reaction N2H4* → 2 NH2* on Ru(0001) precovered with 1.3 chd per nm², 1.59 nm² cell, chd: 1,3-cyclohexadiene
functional: harmonic transition-state theory on RPBE//rev-vdW-DF2
remark: the search may have missed a lower arrangement of the layer
log10 of the forward rate coefficient in s⁻¹ at 200 °C: 10.0
log10 of the forward rate coefficient in s⁻¹ at 300 °C: 10.5
log10 of the forward rate coefficient in s⁻¹ at 400 °C: 11.0
log10 of the backward rate constant in site⁻¹ s⁻¹ at 300 °C and unit coverages: -4.8

cyclo[C(O)CHCH2CHCHCHCHCH]_ads → cyclo[C(O)CCH2CHCHCHCHCH]_ads + H_ads at the rhodium (100) surface
functional: harmonic transition-state theory on RPBE//rev-vdW-DF2
log10 of the forward rate coefficient in s⁻¹ at 200 °C: 3.2
log10 of the forward rate coefficient in s⁻¹ at 300 °C: 4.9
log10 of the forward rate coefficient in s⁻¹ at 400 °C: 6.2
log10 of the backward rate constant in site⁻¹ s⁻¹ at 300 °C and unit coverages: 8.3

reaction Mo(CH2CHCH2)Cp(CO)2* → Mo(CH2CHCH2)Cp(CO)* + CO* on Mo(110) precovered with 9.1 CO per nm², simulation cell of 1.75 nm² in the surface plane
functional: harmonic transition-state theory on optB88-vdW//rev-vdW-DF2
remark: the same calculation in rev-vdW-DF2 missed its lab check on clean surfaces' barriers; may be too fast, as any rise to the separated fragments isn't counted
log10 of the forward rate coefficient in s⁻¹ at 200 °C: -4.4
log10 of the forward rate coefficient in s⁻¹ at 300 °C: -1.3
log10 of the forward rate coefficient in s⁻¹ at 400 °C: 1.0

surface reaction CCHCHCHCO_ads → CCHCHCHC_ads + O_ads on single-crystal Ir(100)
functional: harmonic transition-state theory on rev-vdW-DF2
remark: this method missed its lab check on barriers
log10 of the forward rate coefficient in s⁻¹ at 200 °C: 5.7
log10 of the forward rate coefficient in s⁻¹ at 300 °C: 6.9
log10 of the forward rate coefficient in s⁻¹ at 400 °C: 7.8
log10 of the backward rate constant in site⁻¹ s⁻¹ at 300 °C and unit coverages: 6.8

HfNI2(ads) → HfI2(ads) + N(ads) on HfN(100) (Hf/N termination)
functional: harmonic transition-state theory on rev-vdW-DF2
remark: this method missed its lab check on barriers
log10 of the forward rate coefficient in s⁻¹ at 200 °C: -20.7
log10 of the forward rate coefficient in s⁻¹ at 300 °C: -14.9
log10 of the forward rate coefficient in s⁻¹ at 400 °C: -10.8
log10 of the backward rate constant in site⁻¹ s⁻¹ at 300 °C and unit coverages: 7.5

reaction Me-amd* → CH3NC(CH2)NCH3* + H* on Al/Cu-terminated θ-CuAl2(101), Me-amd: N,N'-dimethylacetamidinate
functional: harmonic transition-state theory on rev-vdW-DF2
remark: this method missed its lab check on barriers
log10 of the forward rate coefficient in s⁻¹ at 200 °C: 0.3
log10 of the forward rate coefficient in s⁻¹ at 300 °C: 2.4
log10 of the forward rate coefficient in s⁻¹ at 400 °C: 3.9
log10 of the backward rate constant in site⁻¹ s⁻¹ at 300 °C and unit coverages: 6.4

MoO2Br2* + H* → MoO2Br* + HBr* over the Mo/Si-terminated (110) face of tetragonal MoSi2
functional: harmonic transition-state theory on RPBE//rev-vdW-DF2
remark: the saddle is mainly another motion than the bond's breaking
log10 of the forward rate constant in s⁻¹ at 200 °C, per site at unit coverages: 1.1
log10 of the forward rate constant in s⁻¹ at 300 °C, per site at unit coverages: 3.4
log10 of the forward rate constant in s⁻¹ at 400 °C, per site at unit coverages: 5.1
log10 of the backward rate constant in site⁻¹ s⁻¹ at 300 °C and unit coverages: 12.3

reaction Al(N(CH3)2)2(hfac)* → Al(N(CH3)2)(hfac)* + N(CH3)2* on Al/Cu-terminated η2-CuAl(001) (axes b < c < a), hfac: hexafluoroacetylacetonate
functional: harmonic transition-state theory on optB88-vdW//rev-vdW-DF2
remark: the same calculation in rev-vdW-DF2 missed its lab check on barriers
log10 of the forward rate coefficient in s⁻¹ at 200 °C: 6.2
log10 of the forward rate coefficient in s⁻¹ at 300 °C: 7.3
log10 of the forward rate coefficient in s⁻¹ at 400 °C: 8.1
log10 of the backward rate constant in site⁻¹ s⁻¹ at 300 °C and unit coverages: 6.4
common logarithm of the reaction probability per molecule striking the surface from the gas at 300 °C: 0.0

reaction Zr(N(CH3)2)4* → Zr(N(CH3)2)3* + N(CH3)2* on Al-terminated D023-ZrAl3(110)
functional: harmonic transition-state theory on r2SCAN+rVV10//rev-vdW-DF2
remark: the same calculation in rev-vdW-DF2 missed its lab check on barriers
log10 of the forward rate coefficient in s⁻¹ at 200 °C: 11.5
log10 of the forward rate coefficient in s⁻¹ at 300 °C: 11.7
log10 of the forward rate coefficient in s⁻¹ at 400 °C: 11.9
log10 of the backward rate constant in site⁻¹ s⁻¹ at 300 °C and unit coverages: 0.2
common logarithm of the reaction probability per molecule striking the surface from the gas at 300 °C: 0.0

reaction Ni(iPr-amd)2* → Ni(CH3CH(CH3)NC(CH2)NCH(CH3)CH3)(iPr-amd)* + H* on Ni/Si-terminated NiSi(111) precovered with 3.9 Cl per nm², 1.54 nm² cell, iPr-amd: N,N'-diisopropylacetamidinate
functional: harmonic transition-state theory on rev-vdW-DF2
remark: this method missed its lab check on clean surfaces' barriers; the surface itself rearranges; the layer rearranges into a higher form than its reference, and a lower one may exist; an adsorbed state may be short-lived; the saddle has no imaginary mode on a rigid slab; the search may have missed a lower arrangement of the layer; may be too fast, as any rise to the separated fragments isn't counted
log10 of the forward rate coefficient in s⁻¹ at 200 °C: -1.8
log10 of the forward rate coefficient in s⁻¹ at 300 °C: 0.6
log10 of the forward rate coefficient in s⁻¹ at 400 °C: 2.4

CH3NH2(ads) → CH3(ads) + NH2(ads) on Mo5Si3(110) with Si termination
functional: harmonic transition-state theory on r2SCAN+rVV10//rev-vdW-DF2
remark: the same calculation in rev-vdW-DF2 missed its lab check on barriers; only an estimate, as no saddle converged
log10 of the forward rate coefficient in s⁻¹ at 200 °C: -2.6
log10 of the forward rate coefficient in s⁻¹ at 300 °C: 0.2
log10 of the forward rate coefficient in s⁻¹ at 400 °C: 2.2
log10 of the backward rate constant in site⁻¹ s⁻¹ at 300 °C and unit coverages: -10.3
common logarithm of the reaction probability per molecule striking the surface from the gas at 300 °C: -6.9

surface decomposition of CH3O* to CH3* + O* on the Al termination of Ni2Al3(10-11)
functional: harmonic transition-state theory on rev-vdW-DF2
remark: this method missed its lab check on barriers
log10 of the forward rate coefficient in s⁻¹ at 200 °C: -2.2
log10 of the forward rate coefficient in s⁻¹ at 300 °C: 0.7
log10 of the forward rate coefficient in s⁻¹ at 400 °C: 2.7
log10 of the backward rate constant in site⁻¹ s⁻¹ at 300 °C and unit coverages: -13.9

surface reaction CO* → C* + O* over the Al-terminated (100) plane of NiAl
functional: harmonic transition-state theory on r2SCAN+rVV10//rev-vdW-DF2
remark: the same calculation in rev-vdW-DF2 missed its lab check on barriers
log10 of the forward rate coefficient in s⁻¹ at 200 °C: 7.4
log10 of the forward rate coefficient in s⁻¹ at 300 °C: 8.4
log10 of the forward rate coefficient in s⁻¹ at 400 °C: 9.1
log10 of the backward rate constant in site⁻¹ s⁻¹ at 300 °C and unit coverages: -7.5
common logarithm of the reaction probability per molecule striking the surface from the gas at 300 °C: 0.0

reaction Zr(CH3O)(MeCp)2(CH3)* → Zr(MeCp)2(CH3)* + CH3O* on Si-terminated ZrSi2(021) (axes c < a < b)
functional: harmonic transition-state theory on RPBE//rev-vdW-DF2
remark: an earlier saddle may be higher; only an estimate, as no saddle converged
log10 of the forward rate coefficient in s⁻¹ at 200 °C: -0.7
log10 of the forward rate coefficient in s⁻¹ at 300 °C: 1.4
log10 of the forward rate coefficient in s⁻¹ at 400 °C: 2.9
log10 of the backward rate constant in site⁻¹ s⁻¹ at 300 °C and unit coverages: 3.2
common logarithm of the reaction probability per molecule striking the surface from the gas at 300 °C: -19.2

reaction MoF6* + Si* → MoF5* + SiF* on Si-terminated Mo3Si(110) precovered with 8.9 Si per nm², simulation cell of 1.35 nm² in the surface plane
functional: harmonic transition-state theory on RPBE//rev-vdW-DF2
remark: the barrier may be far too high, as the path may not begin at the reactant's lowest pose; the barrier may be too low, as DFT didn't follow the whole path; DFT didn't follow the whole path; may be too fast, as any rise to the separated fragments isn't counted
log10 of the forward rate constant in s⁻¹ at 200 °C, per site at unit coverages: -1.4
log10 of the forward rate constant in s⁻¹ at 300 °C, per site at unit coverages: 1.2
log10 of the forward rate constant in s⁻¹ at 400 °C, per site at unit coverages: 2.9

surface reaction BH3_ads → BH2_ads + H_ads on single-crystal Pt(111)
functional: harmonic transition-state theory on rev-vdW-DF2
remark: this method missed its lab check on barriers; the saddle is mainly another motion than the bond's breaking; further bonds break past the saddle
log10 of the forward rate coefficient in s⁻¹ at 200 °C: 12.9
log10 of the forward rate coefficient in s⁻¹ at 300 °C: 13.0
log10 of the forward rate coefficient in s⁻¹ at 400 °C: 13.0
log10 of the backward rate constant in site⁻¹ s⁻¹ at 300 °C and unit coverages: 10.8
common logarithm of the reaction probability per molecule striking the surface from the gas at 300 °C: 0.0

reaction Si2H6* → 2 SiH3* on Ni-terminated δ-Ni2Si(100) (axes b < a < c) precovered with 13.4 Si per nm², simulation cell of 1.05 nm² in the surface plane
functional: harmonic transition-state theory on RPBE//rev-vdW-DF2
remark: the reactant is unbound in this method, so this means little
log10 of the forward rate coefficient in s⁻¹ at 200 °C: -0.3
log10 of the forward rate coefficient in s⁻¹ at 300 °C: 1.8
log10 of the forward rate coefficient in s⁻¹ at 400 °C: 3.4

the reaction CHCHC* → CCHC* + H* on Si-terminated HfSi(210) (axes b < c < a)
functional: harmonic transition-state theory on optB88-vdW//rev-vdW-DF2
remark: the same calculation in rev-vdW-DF2 missed its lab check on barriers
log10 of the forward rate coefficient in s⁻¹ at 200 °C: 0.9
log10 of the forward rate coefficient in s⁻¹ at 300 °C: 3.1
log10 of the forward rate coefficient in s⁻¹ at 400 °C: 4.6
log10 of the backward rate constant in site⁻¹ s⁻¹ at 300 °C and unit coverages: 7.4

Co(CH2CHCH2)(CO)3(ads) → Co(CO)3(ads) + CH2CHCH2(ads) on the Si-terminated (111) surface of CoSi2 at a N(CH3)2 precoverage of 2.7 nm⁻², simulation cell of 1.49 nm² in the surface plane
functional: harmonic transition-state theory on r2SCAN+rVV10//rev-vdW-DF2
remark: the same calculation in rev-vdW-DF2 missed its lab check on clean surfaces' barriers; the path may rise further; a lower path may have been missed; only an estimate, as no saddle converged; may be too fast, as any rise to the separated fragments isn't counted
log10 of the forward rate coefficient in s⁻¹ at 200 °C: 2.7
log10 of the forward rate coefficient in s⁻¹ at 300 °C: 4.5
log10 of the forward rate coefficient in s⁻¹ at 400 °C: 5.7
log10 γ (reaction probability per gas-phase collision with the surface, no blocking by the layer, 300 °C): -6.0

H transfer to the surface (SiH3Cl* → SiH2Cl* + H*) on the Si-terminated (112) slab of tetragonal WSi2 with a preadsorbed Cl layer of 8.0 atoms nm⁻², simulation cell of 1.24 nm² in the surface plane
functional: harmonic transition-state theory on RPBE//rev-vdW-DF2
remark: the surface itself rearranges; the layer has a lower arrangement that the search missed; the layer rearranges into a higher form than its reference, and a lower one may exist; may include a further rebuilding of the surface; the reactant is unbound in this method, so this means little
log10 of the forward rate coefficient in s⁻¹ at 200 °C: -7.3
log10 of the forward rate coefficient in s⁻¹ at 300 °C: -4.0
log10 of the forward rate coefficient in s⁻¹ at 400 °C: -1.6